DFT results

Compound & Symmetry & Method & Result \\
\hline
AgPdSe₂ (silver palladium selenide) & R3m & r²SCAN & average volume of silver atoms by Bader partitioning 23.1 Å³; average volume of palladium atoms by Bader partitioning 16.1 Å³; average volume of selenium atoms by Bader partitioning 23.6 Å³ \\
intermetallic Hf₂PdPt₅ & Pbam & r²SCAN & average volume of hafnium atoms by Bader partitioning 11.5 Å³; average volume of palladium atoms by Bader partitioning 15.5 Å³; average volume of platinum atoms by Bader partitioning 17.9 Å³ \\
In14BiSb & Amm2 & r²SCAN & average volume of indium atoms by Bader partitioning 27.0 Å³; average volume of bismuth atoms by Bader partitioning 32.1 Å³; average volume of antimony atoms by Bader partitioning 32.0 Å³ \\
Rb₂TlFeO₄ (rubidium thallium iron oxide) & I-4 & r2SCAN+U & average volume of rubidium atoms by Bader partitioning 24.9 Å³; average volume of thallium atoms by Bader partitioning 20.2 Å³; average volume of iron atoms by Bader partitioning 10.1 Å³; average volume of oxygen atoms by Bader partitioning 17.1 Å³ \\
Al₂O₃ (aluminum oxide) & C2/m & r²SCAN & average volume of aluminum atoms by Bader partitioning 3.4 Å³; average volume of oxygen atoms by Bader partitioning 15.8 Å³ \\
kingite (Al₃(PO₄)₂F₃·7H₂O) & - & r2SCAN+rVV10 & average volume of aluminum atoms by Bader partitioning 3.1 Å³; average volume of hydrogen atoms by Bader partitioning 1.6 Å³; average volume of phosphorus atoms by Bader partitioning 2.7 Å³; average volume of oxygen atoms by Bader partitioning 15.6 Å³; average volume of fluorine atoms by Bader partitioning 13.5 Å³ \\
BaLi₂SiS₄ & I-42m & r²SCAN & average volume of lithium atoms by Bader partitioning 4.0 Å³; average volume of barium atoms by Bader partitioning 26.2 Å³; average volume of silicon atoms by Bader partitioning 5.6 Å³; average volume of sulfur atoms by Bader partitioning 34.1 Å³ \\
intermetallic Sr₂Cu₃Au & Fmmm & r²SCAN & average volume of strontium atoms by Bader partitioning 19.5 Å³; average volume of copper atoms by Bader partitioning 22.3 Å³; average volume of gold atoms by Bader partitioning 31.5 Å³ \\
Sr₄ZnTi₃O₁₂ (strontium zinc titanium oxide) & Im-3m & r²SCAN & average volume of strontium atoms by Bader partitioning 15.7 Å³; average volume of zinc atoms by Bader partitioning 7.6 Å³; average volume of titanium atoms by Bader partitioning 6.6 Å³; average volume of oxygen atoms by Bader partitioning 12.6 Å³ \\
YHfZn17 & R3m & r²SCAN & average volume of yttrium atoms by Bader partitioning 16.0 Å³; average volume of hafnium atoms by Bader partitioning 17.1 Å³; average volume of zinc atoms by Bader partitioning 14.8 Å³ \\
intermetallic Zr₄GaSn & P4/mcc & r²SCAN & average volume of zirconium atoms by Bader partitioning 19.9 Å³; average volume of gallium atoms by Bader partitioning 23.1 Å³; average volume of tin atoms by Bader partitioning 27.2 Å³ \\
intermetallic Mg₃ZnIn₂ & Ibam & r²SCAN & average volume of magnesium atoms by Bader partitioning 8.4 Å³; average volume of zinc atoms by Bader partitioning 21.5 Å³; average volume of indium atoms by Bader partitioning 43.4 Å³ \\
RhTe₆I₃ & R-3c & r2SCAN+rVV10 & average volume of rhodium atoms by Bader partitioning 17.8 Å³; average volume of tellurium atoms by Bader partitioning 32.1 Å³; average volume of iodine atoms by Bader partitioning 44.4 Å³ \\
CrSnSe₂ (chromium tin selenide) & P1 & r²SCAN & average volume of chromium atoms by Bader partitioning 11.9 Å³; average volume of tin atoms by Bader partitioning 28.7 Å³; average volume of selenium atoms by Bader partitioning 29.8 Å³ \\
LaPd₂SnAs (lanthanum palladium tin arsenide) & P4/nmm & r²SCAN & average volume of lanthanum atoms by Bader partitioning 22.8 Å³; average volume of palladium atoms by Bader partitioning 20.9 Å³; average volume of tin atoms by Bader partitioning 22.8 Å³; average volume of arsenic atoms by Bader partitioning 19.7 Å³ \\
Cu₆ZrWS₈ (copper zirconium tungsten sulfide) & F-43m & r²SCAN & average volume of copper atoms by Bader partitioning 14.2 Å³; average volume of zirconium atoms by Bader partitioning 12.8 Å³; average volume of tungsten atoms by Bader partitioning 13.7 Å³; average volume of sulfur atoms by Bader partitioning 27.5 Å³ \\